DFT results

zinc-blende CdTe (F-43m), vacancy of Te next to interstitial H, in its lowest form at each charge | HSE06 (remark: a charge isn't stable at this strain; not checked against measurements) | change in formation energy at a hydrostatic volume change of +1.5% (charge -1, Fermi level at the valence band top) 132 meV | change in formation energy at +2% biaxial strain in the (001) plane in the most favourable orientation (charge -1, Fermi level at the valence band top) -51 meV | change in formation energy at +1% strain under uniaxial stress along [110] in the most favourable orientation (charge -1, Fermi level at the valence band top) -16 meV
zinc-blende GaAs (No. 216), arsenic-on-gallium antisite defect complexed with tellurium replacing arsenic (AsGa–TeAs), lowest-energy configuration for each charge state | HSE06 (remark: a charge isn't stable at this strain) | change in formation energy at a hydrostatic volume change of +1.5% (charge 0) -122 meV | change in formation energy at +2% biaxial strain in the (001) plane in the most favourable orientation (charge 0) -222 meV | change in formation energy at +1% strain under uniaxial stress along [110] in the most favourable orientation (charge 0) -52 meV